Hf3Ge3N8 in R-3m, -3% biaxial strain in the (11-20) plane
functional: HSE06
calculated energy band gap: 2.40 eV

AgCuHgSiS4 in I-4
functional: r²SCAN
remark: doubtful
c-axis lattice thermal conductivity at room temperature: 0.642 W/mK

Li3NbO4 in I4/mmm, +1.5% biaxial strain in the (110) plane
functional: vdW-DF2
strain energy per atom: 2.745 meV/atom
average in-plane stress (tensile positive): 2.926 GPa

BaSrZn2Sn2 in P-3m1
functional: r2SCAN+SOC
E_f: -0.63 eV/atom

wurtzite AlN in P63mc
functional: BLYP
calculated energy band gap: 4.57 eV
experimental value: band gap = 6.2 eV (wurtzite, 298 K)

Cu2In2SeSTe2 in C2
functional: MACE-MPA-0+D3(BJ) (machine-learned potential)
remark: without LO-TO splitting
highest-frequency Γ mode without LO–TO splitting: 280 1/cm

NbTa3 in Immm, no. 71, at 8 gigapascals
functional: r²SCAN
density of states N(E) averaged over approximately E_F ± 0.2 eV: 1.227 states/eV per atom
average Fermi velocity: 4.902 10⁵ m/s

GaIn4Sb5 in Imm2, no. 44
functional: TPSSh
calculated energy band gap: 0.15 eV
experimental value: Ga0.2In0.8Sb (alloy, F-43m): band gap = 0.23 eV (polycrystal, 300 K, electrical and optical)